Within PBE, hexagonal hafnium nitride [No. 194] is found to have a DOS within ~0.2 eV of E$_{F}$ of 0.264 states/eV per atom.

Within PBEsol, Mn-site Fe (Fe$_\text{Mn}$) in tetragonal MgMnTe$_{2}$ [No. 115] (1 out of 8) is found to have a net magnetic moment of the simulation cell (spin only) of 1 μ_B and a largest atomic spin magnetic moment of 4.325 μ_B.

The (001) facet of cubic zirconium dodecaboride [No. 225] (slab thickness = 3.7 Å) was studied in PBE, where its DOS within ~0.2 eV of E$_{F}$ equals 0.445 states/eV per atom.

HfZrW2O10 [P1] was studied in PBE, where its conduction-band effective mass equals 1.28 mₑ.